DFT results

According to r2SCAN+rVV10, CO on CH3-passivated amorphous SiO2 with 4.1 Si-bound CH3 groups per square nanometre (adsorbed without dissociation, 0.69/nm²) (remark: one small patch, and a learned potential made the glass) has a d_min(C_ads···O_surf), nonbonded of 3.12 Å and a largest change in C–O bond distance upon adsorption of 0.000 Å.